Computed values

gaseous SnMe(NH2)3, name: triamido(methyl)tin / G0W0@ωB97X-D3(BJ)//ωB97X-D3(BJ) / negative of the energy of occupied level 1 relative to vacuum, counted from the highest, degenerate levels grouped 9.2 eV
clean monoclinic HfO2(001) surface, O atom (bonded to N, and to 2 Hf of the surface) of intact adsorbed N2O, coverage 0.95 per nm² / HSE06 ΔSCF on r2SCAN+rVV10 geometries (remark: not checked against measurements; the surface is metastable, as it has a lower form) / O 1s binding energy shift relative to O bonded to N in gas-phase N2O -3.57 eV
amorphous InGaZnO_x (In/Ga/Zn molar ratio 1/3/6), O atom (bonded to 1 Ga and 2 Zn; 2.64 Å from the defect) at interstitial H (charge -1; as a hydroxyl; nearest metals Zn at 2.4 Å, Ga at 2.4 Å, Zn at 2.5 Å, Zn at 2.6 Å and Ga at 2.6 Å) / r2SCAN (remark: not checked against measurements; a learned potential made the glass; metals trap two of the electrons, and in HSE06 such forms are almost never as stable as charge +1; includes a lasting rearrangement of the glass; without the cell's charged background, about 0.2 eV higher per unit of positive charge; with the core hole its sign may differ) / initial-state oxygen 1s core-electron binding energy minus its mean value in the film without defects -0.50 eV / initial-state chemical shift of the O 1s XPS binding energy from the same atom's defect-free value -0.56 eV
amorphous InGaZnO_x (In/Ga/Zn molar ratio 1/1/2), O atom (bonded to 1 In, 1 Ga and 2 Zn; 2.88 Å from the defect) at an O vacancy holding two H (charge +2; as one H on metal and a hydroxyl; the missing O was bonded to 1 In, 1 Ga and 2 Zn; nearest metals Zn at 2.0 Å, Zn at 2.0 Å, In at 2.2 Å, Ga at 2.4 Å and Zn at 3.4 Å) / LAK on r2SCAN geometries (remark: such values missed their lab check; a learned potential made the glass) / C_Q(¹⁷O) -2.63 MHz
antiparallel bilayer of MgCl2 on GaS midway between AbbA BaC and AbbA CbA stacking, sites lettered from the bottom, anions in capitals, strained to a common lattice / rev-vdW-DF2 (remark: not checked against measurements) / total energy minus that of the AbbA BaC structure 10.16 meV per unit cell / vdW gap d_vdW (atomic plane to atomic plane) 3.241 Å / potential step (top vacuum minus bottom vacuum) 92.5 mV
H_i defect in amorphous In-Ga-Zn oxide, cation ratio In:Ga:Zn = 3:1:2 / HSE06 (relaxed in HSE06) + transition-state theory with r2SCAN prefactors (remark: a learned potential made the glass; the activation energy is too high, to judge by measurements) / SD over samples of the activation energy for defect diffusion (charge +1, 100–400 °C) 0.16 eV
c-silicon, Cl_i–Se_Si, net spin 0 μB at charge +1 and 1 μB at charge 0 / HSE06 (remark: it has rearranged away from the named sites; depends on the cell's size; such energies were too low in their lab check) / E_opt (vertical), electron photoionization to the conduction band from charge 0 0.08 eV / vertical emission energy for radiative capture of a hole by the defect in charge state 0 1.06 eV / vertical photoionisation energy for hole release from charge state +1 1.10 eV
gas-phase abstraction Ru(CH2CHCHCH2)(PhEt) + Br → Ru(cyclo[C(CH2CH2)CHCHCHCHCH])(CH2CHCHCH2) + HBr, PhEt: ethylbenzene / PW6B95-D3(BJ)//ωB97X-D3(BJ) (remark: the same calculation in ωB97M-V missed its lab check on transition metals' reaction enthalpies) / molar reaction enthalpy ΔrH at T = 298 K 56.8 kJ/mol
zinc-blende gallium(III) arsenide, V_As–Si_As, charge -1, spin 1/2, about C1 symmetry, nucleus: Si with 4 Ga at 2.35 to 2.41 Å, part of the defect, 4.6 Å from the atom with the most spin / HSE06 (remark: this charge is never the stable one; the isotropic part lacks core polarization) / A_iso(²⁹Si) 0.25 MHz / anisotropic ²⁹Si hyperfine constant b (A∥ = a + 2b) -0.39 MHz
gaseous PHBr2, name: dibromophosphine / binary-encounter-Bethe (BEB) theory on G0W0 levels//ωB97X-D3(BJ) (remark: not checked against measurements) / total EI cross section (70 eV) 12.5 Å² / total EI cross section (100 eV) 11.6 Å² / total EI cross section (200 eV) 8.59 Å² / total EI cross section (500 eV) 4.76 Å² / total EI cross section (1000 eV) 2.81 Å²
saddle point for the gas-phase GeH4 + H2O2 → GeH3OOH + H2 protonolysis reaction, singlet path / ωB97X-D3(BJ) / forming H-H bond distance 1.06 Å / Mayer bond order of the nascent H–H bond 0.44
wurtzite zinc(II) oxide, point defect Sn_Zn, net spin 0 μB at charge +2 and 1 μB at charge +1 / HSE06 (remark: from an extrapolated curve; such barriers missed their lab check, and real ones can be far lower) / classical barrier to electron trapping by the defect in charge state +2, from configuration-coordinate curves 0.01 eV / Marcus barrier height for electron trapping at the defect with charge +2 0.03 eV / hole capture barrier Eb (classical, CCD, initial charge state q = +1) 0.84 eV / activation barrier for capture of a hole at charge +1, Marcus model 2.06 eV
H2O2 adsorbed on Ir(111) precovered with 3.1 acac per nm², 1.61 nm² cell, acac: acetylacetonate / optB88-vdW//rev-vdW-DF2 (remark: the same calculation in rev-vdW-DF2 missed its lab check on clean surfaces; the layer has a lower arrangement that the search missed; the search may have missed a lower arrangement of the layer) / ΔE_ads (negative for stable adsorption) -0.52 eV
α-cristobalite SiO2(101) surface with 4.9 single silanol groups per nm², band of the bend of OH bonded to Al and Si (one mode per cell) at the reacting site after the step O-SiMe3* + Al2Me6 → O-Al2Me5* + SiMe4 (earlier: SiMe3(NMe2) binds at O-H and loses NMe2 as HNMe2), 1.6 nm² cell / PBEsol (remark: not checked against measurements; the product may have lower forms) / infrared intensity I⊥ (per cell, field perpendicular to the surface plane) 110 km/mol
reaction Co(iPr-amd)2* → Co(iPr-amd)* + iPr-amd* on Si-terminated CoSi2(111) precovered with 5.4 Cl per nm², 1.49 nm² cell, iPr-amd: N,N'-diisopropylacetamidinate / harmonic transition-state theory on RPBE//rev-vdW-DF2 (remark: a lower path may have been missed; may be too fast, as any rise to the separated fragments isn't counted; may be bound too weakly, as this method favours another spin) / log10 γ (reaction probability per gas-phase collision with the surface, no blocking by the layer, 300 °C) -35.4
AlGa7As8 in #216, point defect Sr_Al, an ordered alloy / HSE06 (remark: this charge state isn't settled) / shortest Sr–As separation, defect charge +1 2.82 Å / Sr off-site displacement, q = +1 1.04 Å
rutile TiO2 in P42/mnm, Ir on Ti's site, charge +3, spin 1, about D2h symmetry, nucleus: Ir with 6 O at 1.88 to 1.89 Å, part of the defect and with the most spin / DD-PBE0 on HSE06 geometries (remark: the ground state is unsure) / atomic spin population (Voronoi partitioning) 0.986 electrons
diffusion of the pair of substitutional Ti and a vacancy on Si sites along the Σ11 (113)[1-10] symmetric tilt grain boundary in fluorite NiSi2 / PBEsol (remark: not checked against measurements) / energy change on moving the defect from bulk NiSi2 to the boundary (negative if energetically favourable) -1.59 eV
cubic yttria in #206, point defect Hf_Y, charge 0, spin 1/2, on the Y site with 6 O at a mean 2.28 Å, about C1 symmetry, nucleus: O with 1 Hf at 2.06 Å and 3 Y at 2.30 to 2.37 Å, 2.37 Å from the atom with the most spin / r2SCAN on HSE06 geometries / e²qQ/h for ¹⁷O -1.01 MHz / atomic spin population (Voronoi partitioning) 0.058 electrons
theta-Al2O3 in C2/m, vacancy of Al next to interstitial H, charge +1, spin 3/2, on the Al site with 4 O at a mean 1.77 Å, about Cs symmetry / HSE06 / net spin magnetization summed over all Al sites -0.06 electrons / net spin magnetization summed over all H sites 0.00 electrons / net spin magnetization summed over all O sites 3.06 electrons
SrF2(111) facet, reaction Sr* + 2 F* + TMEDA(g) → Sr vacancy + SrF2(TMEDA)(g) (TMEDA = tetramethylethylenediamine) at a top Sr atom (originally bonded to 7 F), 1.29 nm² cell / HSE06-D3(BJ)//r2SCAN+rVV10 (remark: not checked against measurements) / overall reaction energy, normalized per atom removed 5.17 eV
wet-etch step in which aqueous HF2⁻ breaks the Ta-O bond of the Ta2O5 cluster model TaO(OH)2-OTaO(OH)2, 6 further explicit waters, etchant at 1 mol/L, a path on which the metal first binds the new group / r2SCAN-D4/SMD//B3LYP-D4 (remark: this method missed its lab check; includes the metal's uptake of water; the metal may hold too few waters; forms with a further bridge, which can be much lower, were left out) / G(reactant complex) − G(separated reactants) at 25 °C -113.7 kJ/mol / activation free energy from the separated reactants to the first transition state (Ta–F bond formation) at 25 °C -73.5 kJ/mol / relative Gibbs energy of intermediate 1 (bond intact, new group other than H2O on the metal center, 25 °C, separated reactants = 0) -130.2 kJ/mol / G(TS2) − G(separated reactants) at 25 °C (TS2: Ta–F formation + 2 H transfers) -93.8 kJ/mol / relative free energy of the bond-intact second intermediate bearing a new non-aqua ligand on the metal (25 °C, sum of isolated reactants set to zero) -163.4 kJ/mol / G_rel of the 3rd TS (H transfer, T = 25 °C, zero at separated reactants) -130.6 kJ/mol
pristine Ru(0001), surface Ru atom (bonded to 9 Ru, and to O of the adsorbate; 0.1 Å above the adsorbate-free surface's top heavy atom; one of 2 alike) beside intact adsorbed (3-aminopropyl)triethoxysilane, coverage 0.63 per nm² / RPBE ΔSCF on r2SCAN+rVV10 geometries (remark: its lab check passed, but had no case like this) / EB(Ru 3d5/2) (EF = 0, calibrated to one experimental line) 279.75 eV / Ru 3d5/2 CLS relative to the substrate component -0.25 eV
zinc-blende BP in F-43m, Ni on B's site, charge +1 / r2SCAN + T-matrix (remark: not checked against measurements; rough, as its electronic state depends on the k-points) / lowest-lying phonon scattering resonance frequency, phase-shift derived, sharp or broad 4.3 THz